Relaxed structures from a DFT study of cleavage through a sheet of As on Si sites in the (001) plane of MoSi2 (I4/mmm); C11b structure, 2.44 As per nm² or 1 per 4 primitive cells of the plane, neutral cell, cut between atomic planes 1.33 Å apart, with Si outermost on both sides

They can include metastable forms, forms that only their symmetry keeps from distorting, and reference structures, such as a clean host or a free molecule. Many lattices were held, and may come from another functional. Learned potentials proposed many of the starting structures, and made any amorphous part.

A slab (1 As, 12 Mo and 23 Si atoms), relaxed in r2SCAN with the first 12 atoms held:
36
Lattice="6.4041 0 0 0 6.4041 0 0 0 22.9" pbc="T T F"
Si 1.602 1.6 10.159
Si 4.804 1.6 10.159
Si 1.602 4.803 10.159
Si 4.804 4.803 10.159
Mo 0.001 -0.001 11.446
Mo 3.203 -0.001 11.446
Mo 0.001 3.201 11.446
Mo 3.203 3.201 11.446
Si 1.602 1.6 12.734
Si 4.804 1.6 12.734
Si 1.602 4.803 12.734
Si 4.804 4.803 12.734
Si 0.001 -0.001 6.355
Si 3.203 -0.001 6.354
Si 0.001 3.201 6.354
Si 3.203 3.201 6.358
Mo 1.602 1.601 7.575
Mo 4.804 1.601 7.575
Mo 1.602 4.802 7.575
Mo 4.804 4.802 7.575
Si 0.001 -0.001 8.845
Si 3.203 -0.001 8.842
Si 0.001 3.201 8.842
Si 3.203 3.201 8.845
Si 0.001 -0.001 14.046
Si 3.203 -0.001 14.026
Si 0.001 3.201 14.026
Si 3.203 3.201 14.046
Mo 1.614 1.612 15.329
Mo 4.793 1.612 15.329
Mo 1.614 4.791 15.329
Mo 4.793 4.791 15.329
Si 0.001 -0.001 16.535
Si 3.203 -0.001 16.491
Si 0.001 3.201 16.491
As 3.203 3.201 16.771

A periodic cell of the crystal with a sheet of the guest (1 As, 12 Mo and 23 Si atoms), relaxed in r2SCAN with its height free:
36
Lattice="6.4041 0 0 0 6.4041 0 -1.601 -1.601 11.744" pbc="T T T"
Si 0.035 0.035 0.692
Si 3.168 0.035 0.693
Si 0.035 3.168 0.693
Si 3.168 3.168 0.692
Mo 1.601 1.601 1.971
Mo 4.804 1.6 1.953
Mo 1.6 4.804 1.953
Mo 4.804 4.804 1.965
Si -0.007 -0.007 3.258
Si 3.208 -0.007 3.258
Si -0.007 3.208 3.258
Si 3.208 3.208 3.255
Si 1.601 1.601 4.583
Si 4.804 1.601 4.582
Si 1.601 4.804 4.582
Si 4.804 4.804 4.581
Mo 0 0 5.868
Mo 3.202 0 5.873
Mo 0 3.202 5.873
Mo 3.202 3.202 5.864
Si 1.596 1.596 7.156
Si 4.807 1.597 7.156
Si 1.597 4.807 7.156
Si 4.807 4.807 7.156
Si 3.202 3.202 8.433
Si 0 0 8.481
Si 3.202 0 8.492
Si 0 3.202 8.492
Mo 1.601 1.601 9.785
Mo 4.803 1.601 9.786
Mo 1.601 4.803 9.786
Mo 4.803 4.803 9.785
Si 0 0 11.059
Si 3.202 0 11.074
Si 0 3.202 11.074
As 3.201 3.201 11.075
